{"formula": "K2TlPb", "sg": "No. 121", "xc": "r2SCAN+rVV10", "transport spin polarisation P_t (negative for minority spin) [%]": 0.0, "rms Fermi velocity [10⁵ m/s]": 4.78, "minimum plasma energy ħω_p over all directions [eV]": 2.15, "electron mean free path–resistivity product λρ_0 [10⁻¹⁶ Ω m²]": 27.5, "product of bulk resistivity and mean free path along the most favourable axis [10⁻¹⁶ Ω m²]": 15.8, "highest ρλ among the transport axes [10⁻¹⁶ Ω m²]": 43.3}
{"formula": "Ta3VBC3", "sg": "No. 63", "xc": "GGA-PBEsol", "transport spin polarisation P_t (negative for minority spin) [%]": 0.0, "largest minus smallest principal plasma frequency [eV]": 3.48}
{"formula": "HfNbCS2", "sg": "No. 156", "xc": "r²SCAN", "transport spin polarisation P_t (negative for minority spin) [%]": 0.0, "minimum plasma energy ħω_p over all directions [eV]": 1.01, "largest principal value of the plasma frequency tensor [eV]": 4.66, "electron mean free path–resistivity product λρ_0 [10⁻¹⁶ Ω m²]": 20.2, "product of bulk resistivity and mean free path along the most favourable axis [10⁻¹⁶ Ω m²]": 13.8, "highest ρλ among the transport axes [10⁻¹⁶ Ω m²]": 285.0}
{"formula": "YAlGe", "sg": "No. 63", "xc": "r²SCAN", "transport spin polarisation P_t (negative for minority spin) [%]": 0.0, "minimum plasma energy ħω_p over all directions [eV]": 3.38, "largest principal value of the plasma frequency tensor [eV]": 4.76, "electron mean free path–resistivity product λρ_0 [10⁻¹⁶ Ω m²]": 21.1, "product of bulk resistivity and mean free path along the most favourable axis [10⁻¹⁶ Ω m²]": 15.3, "highest ρλ among the transport axes [10⁻¹⁶ Ω m²]": 30.0}
{"formula": "Y3C4Cl2", "sg": "C2/m", "xc": "r2SCAN+rVV10", "transport spin polarisation P_t (negative for minority spin) [%]": 0.0, "rms Fermi velocity [10⁵ m/s]": 5.92, "minimum plasma energy ħω_p over all directions [eV]": 0.37, "electron mean free path–resistivity product λρ_0 [10⁻¹⁶ Ω m²]": 25.6, "product of bulk resistivity and mean free path along the most favourable axis [10⁻¹⁶ Ω m²]": 14.7, "largest principal value of the plasma frequency tensor [eV]": 4.76}
{"formula": "Sr4In2N", "sg": "No. 141", "xc": "r2SCAN+rVV10", "transport spin polarisation P_t (negative for minority spin) [%]": 0.0, "rms Fermi velocity [10⁵ m/s]": 3.18, "minimum plasma energy ħω_p over all directions [eV]": 1.10, "electron mean free path–resistivity product λρ_0 [10⁻¹⁶ Ω m²]": 40.6, "product of bulk resistivity and mean free path along the most favourable axis [10⁻¹⁶ Ω m²]": 29.5, "highest ρλ among the transport axes [10⁻¹⁶ Ω m²]": 166.3}
{"formula": "In4Sn", "sg": "R-3m", "xc": "r2SCAN+rVV10", "transport spin polarisation P_t (negative for minority spin) [%]": 0.0}
{"formula": "pašavaite (Pd3Pb2Te2)", "xc": "r2SCAN+rVV10", "transport spin polarisation P_t (negative for minority spin) [%]": 0.0, "rms Fermi velocity [10⁵ m/s]": 6.23, "minimum plasma energy ħω_p over all directions [eV]": 2.78, "electron mean free path–resistivity product λρ_0 [10⁻¹⁶ Ω m²]": 33.2, "product of bulk resistivity and mean free path along the most favourable axis [10⁻¹⁶ Ω m²]": 28.6, "highest ρλ among the transport axes [10⁻¹⁶ Ω m²]": 45.4}
{"formula": "Y2Al", "sg": "Pnma", "xc": "r²SCAN", "transport spin polarisation P_t (negative for minority spin) [%]": 0.0, "minimum plasma energy ħω_p over all directions [eV]": 2.09, "largest principal value of the plasma frequency tensor [eV]": 2.55, "electron mean free path–resistivity product λρ_0 [10⁻¹⁶ Ω m²]": 25.5, "product of bulk resistivity and mean free path along the most favourable axis [10⁻¹⁶ Ω m²]": 22.1, "highest ρλ among the transport axes [10⁻¹⁶ Ω m²]": 31.9}
{"formula": "LaY2IrI3", "sg": "P21/m", "xc": "r2SCAN+rVV10", "transport spin polarisation P_t (negative for minority spin) [%]": 0.0, "rms Fermi velocity [10⁵ m/s]": 1.94, "minimum plasma energy ħω_p over all directions [eV]": 0.48, "electron mean free path–resistivity product λρ_0 [10⁻¹⁶ Ω m²]": 65.0, "product of bulk resistivity and mean free path along the most favourable axis [10⁻¹⁶ Ω m²]": 28.0, "highest ρλ among the transport axes [10⁻¹⁶ Ω m²]": 284.7}
{"formula": "In10Pb3Te3", "sg": "No. 139", "xc": "r2SCAN+rVV10", "transport spin polarisation P_t (negative for minority spin) [%]": 0.0, "rms Fermi velocity [10⁵ m/s]": 9.44, "minimum plasma energy ħω_p over all directions [eV]": 3.02, "electron mean free path–resistivity product λρ_0 [10⁻¹⁶ Ω m²]": 20.2, "product of bulk resistivity and mean free path along the most favourable axis [10⁻¹⁶ Ω m²]": 16.0, "highest ρλ among the transport axes [10⁻¹⁶ Ω m²]": 43.0}
{"formula": "Pa5Si3", "sg": "No. 193", "xc": "r²SCAN", "transport spin polarisation P_t (negative for minority spin) [%]": -5, "minimum plasma energy ħω_p over all directions [eV]": 1.86, "largest principal value of the plasma frequency tensor [eV]": 3.11, "electron mean free path–resistivity product λρ_0 [10⁻¹⁶ Ω m²]": 19.4, "product of bulk resistivity and mean free path along the most favourable axis [10⁻¹⁶ Ω m²]": 11.9, "highest ρλ among the transport axes [10⁻¹⁶ Ω m²]": 28.3}
{"formula": "TiTaTe4", "sg": "No. 10", "xc": "r2SCAN+rVV10", "transport spin polarisation P_t (negative for minority spin) [%]": 0.0, "rms Fermi velocity [10⁵ m/s]": 4.90, "minimum plasma energy ħω_p over all directions [eV]": 1.46, "electron mean free path–resistivity product λρ_0 [10⁻¹⁶ Ω m²]": 20.9, "product of bulk resistivity and mean free path along the most favourable axis [10⁻¹⁶ Ω m²]": 14.7, "highest ρλ among the transport axes [10⁻¹⁶ Ω m²]": 100.0}
{"formula": "Ti3AsSe3", "sg": "No. 176", "xc": "r²SCAN", "transport spin polarisation P_t (negative for minority spin) [%]": 2, "minimum plasma energy ħω_p over all directions [eV]": 1.17, "largest principal value of the plasma frequency tensor [eV]": 1.78, "electron mean free path–resistivity product λρ_0 [10⁻¹⁶ Ω m²]": 58.3, "product of bulk resistivity and mean free path along the most favourable axis [10⁻¹⁶ Ω m²]": 35.7, "highest ρλ among the transport axes [10⁻¹⁶ Ω m²]": 85.2}
{"formula": "NiP", "sg": "No. 61", "xc": "r²SCAN", "transport spin polarisation P_t (negative for minority spin) [%]": 0.0, "minimum plasma energy ħω_p over all directions [eV]": 2.34, "largest principal value of the plasma frequency tensor [eV]": 2.83, "electron mean free path–resistivity product λρ_0 [10⁻¹⁶ Ω m²]": 26.6, "product of bulk resistivity and mean free path along the most favourable axis [10⁻¹⁶ Ω m²]": 23.3, "highest ρλ among the transport axes [10⁻¹⁶ Ω m²]": 29.3}
{"formula": "ordered Ta1.5Nb1.5Te4", "sg": "No. 174", "xc": "r2SCAN+rVV10", "transport spin polarisation P_t (negative for minority spin) [%]": 0.0, "rms Fermi velocity [10⁵ m/s]": 2.58, "minimum plasma energy ħω_p over all directions [eV]": 0.57, "electron mean free path–resistivity product λρ_0 [10⁻¹⁶ Ω m²]": 43.6, "product of bulk resistivity and mean free path along the most favourable axis [10⁻¹⁶ Ω m²]": 16.0, "highest ρλ among the transport axes [10⁻¹⁶ Ω m²]": 317.0}